Simulation summary

Formula & Case & Theory & Remark & Transition level above valence band of 4H-SiC (+1/0) [eV] & Transition level above valence band of 4H-SiC (0/-1) [eV] \\
\hline
C substituting for Si close to the interface between SiO$_2$ and 4H-SiC(1$\bar{1}$00) & at a depth of 5.8 Å in amorphous SiO$_2$ from interface 1, 4-fold coordinated by O & DFT-r2SCAN & one site in one model; one charge is only metastable; includes a wider rearrangement of the stack; not converged with the cell's size; its depth differs with its charge; the same calculation in HSE06 missed its lab check & -0.42 & 3.60 \\